Simulation summary

formula, space group, system, theory, result, experiment
W2IrPt intermetallic, P4/mmm, -, optPBE-vdW, density of states within about 0.4 eV of the Fermi level 0.658 states/eV per atom, -
Sr5Se4Te, I4/m, "Sb substituting for Se, 1 in 16", DFT-r2SCAN, substitution energy 3.48 eV, -
Pb2ZnO2Cl2, C2/m, "2D form, 1L nanosheet", DFT-HSE06, computed smallest direct gap 4.434 eV, -
ZnC4H4O4, C2, "N substituting for C (3-fold site), 1 in 16", DFT-HSE06, substitution energy 3.93 eV, -
Nb7Au intermetallic, P4/mmm, "neutral B_i, Au-rich limit, 32-atom supercell", r2SCAN+rVV10, defect formation energy 0.57 eV, -
LaPtAs (lanthanum platinum arsenide), P6_3/mmc, "Al_Pt, on 1 of 8 sublattice sites", DFT-r2SCAN, substitution energy 2.06 eV, -
SrAgSi (strontium silver silicide), P6_3/mmc, "K_Sr, on 1 of 8 sublattice sites", DFT-r2SCAN, lattice constant a 4.328 Å; lattice constant c 9.419 Å; mean distance from the doped site to its 12 nearest neighbours 3.469 Å; change in volume per atom 0.821 %, -
Ni2Cu intermetallic, C2/c, "(001) surface plane, 8.1 Å thick", DFT-PBEsol, net moment 0.33 μB/atom, -
V4Cr5 intermetallic, I4/mmm, "(110) surface plane, 12.2 Å thick", mBEEF, density of states within about 0.2 eV of the Fermi level 0.877 states/eV per atom, -
GaAlBi2, I-42d, -, DFT-r2SCAN, energy of formation -0.01 eV/atom, -
Au5Sn2Sb2 (gold tin antimonide), C2/m, -, DFT-PBEsol, density of states within about 0.2 eV of the Fermi level 0.382 states/eV per atom; shear modulus (Hill average) 13.94 GPa; Young's modulus (Hill average) 39.60 GPa; Poisson's ratio (Hill average) 0.420; longitudinal speed of sound in a polycrystal 2.959 km/s; transverse speed of sound in a polycrystal 1.099 km/s, -
keatite (SiO2), -, "Ag_Si (site 1 of 2), on 1 of 12 sublattice sites", DFT-HSE06, computed widest gap near the Fermi level 3.979 eV; computed gap between filled and empty levels 1.416 eV; net spin moment of the cell 1 μB; largest spin moment on one atom 0.318 μB, "undoped SiO2 (amorphous, fused silica): band gap = 8.9 eV"